| Crystal | Case | Theory | Normal stress (at 18% strain) [GPa] | Normal stress (at 21% strain) [GPa] |
|---|---|---|---|---|
| Σ59 (553)[1-10] symmetric tilt grain boundary in fcc Cu | uniaxial strain along the GB normal at 0 K with no lateral strain, 50-site bicrystal supercell, shortest dimension 2.5 Å, 12 Å between GBs, E_cut = 450 eV, zero strain at the clean bicrystal length, positive in tension | GGA-PBEsol | 19.2 | 16.8 |